DFT results

PET-OMat-S (machine-learned potential) run on Co3Si in P63/mmc finished: ΔH_f = -0.27 eV per atom
r2SCAN meta-GGA run on PdAuAg2Ga6 in P2 finished: ΔH_f = -0.09 eV per atom
r2SCAN meta-GGA run on BaSr4Sc in Amm2 finished: ΔH_f = 0.24 eV per atom
r2SCAN meta-GGA run on CoNiGeSi3 in R3m, no. 160 finished: ΔH_f = -0.32 eV per atom
DFT-LDA run on PdPtNiTe6 in P312 (remark: doubtful: it includes the strain energy of another functional's geometry) finished: ΔH_f = -0.36 eV per atom
DFT (PBEsol) run on ScTaPd6 in Amm2 finished: ΔH_f = -0.71 eV per atom
mBEEF run on PbSn2Te3 in P-3m1 finished: ΔH_f = -0.29 eV per atom
optPBE-vdW run on C8H4N2Se2 in P21/c, no. 14 (remark: doubtful: it includes the strain energy of another functional's geometry) finished: ΔH_f = 0.11 eV per atom
BEEF-vdW run on Mg2Pb5S5Se2 in R3m, no. 160 (remark: doubtful: it includes the strain energy of another functional's geometry) finished: ΔH_f = -0.79 eV per atom
MS0 run on NbSeS in P3m1 (remark: doubtful: it includes the strain energy of another functional's geometry) finished: ΔH_f = -0.90 eV per atom
optB88-vdW run on Hf3PtS2Se6 in P2/m, no. 10 (remark: doubtful: it includes the strain energy of another functional's geometry) finished: ΔH_f = -1.17 eV per atom
HSE06+D3(BJ) run on C50H48N6O2 in P-1, no. 2 (remark: doubtful: it includes the strain energy of another functional's geometry) finished: ΔH_f = -0.03 eV per atom
rSCAN run on Nb3HfO8 in Pmmm, no. 47 (remark: doubtful: it includes the strain energy of another functional's geometry) finished: ΔH_f = -3.05 eV per atom
r2SCAN-L run on Pd2Au5AgHg in P-1, P-1 order with 0% unlike pairs (remark: doubtful: it includes the strain energy of another functional's geometry) finished: ΔH_f = -0.06 eV per atom
PET-OMat-S (machine-learned potential) run on NaCrTe2 in R-3m, no. 166 finished: ΔH_f = -0.36 eV per atom
DFT-LDA run on RuS2 in P-3m1 (remark: doubtful: it includes the strain energy of another functional's geometry) finished: ΔH_f = -0.38 eV per atom [experimental value: RuS2 (Pa-3): formation enthalpy -206 kJ/mol (298 K)]
HSE06 hybrid DFT run on CaMgTa4O10 in Amm2, no. 38 finished: ΔH_f = -2.57 eV per atom
WC run on Ca3PbSe4 in I4/mmm, no. 139 (remark: doubtful: it includes the strain energy of another functional's geometry) finished: ΔH_f = -1.76 eV per atom
DFT-LDA run on Ga5AlSb4As2 in Cm, no. 8 (remark: doubtful: it includes the strain energy of another functional's geometry) finished: ΔH_f = -0.17 eV per atom
PET-OMat-S (machine-learned potential) run on YCo2Sb2 in I4/mmm, no. 139 finished: ΔH_f = -0.37 eV per atom
WC run on PtAg3 in Pm-3m (remark: doubtful: it includes the strain energy of another functional's geometry) finished: ΔH_f = 0.01 eV per atom
SevenNet-l3i5 (machine-learned potential) run on LiCe2RuO6 in C2/m, no. 12 finished: ΔH_f = -2.45 eV per atom
WC run on LiBi in P63/mmc (remark: doubtful: it includes the strain energy of another functional's geometry) finished: ΔH_f = -0.20 eV per atom
SCAN run on Ba2IrN6 in Fm-3m, no. 225 (remark: doubtful: it includes the strain energy of another functional's geometry) finished: ΔH_f = 1.09 eV per atom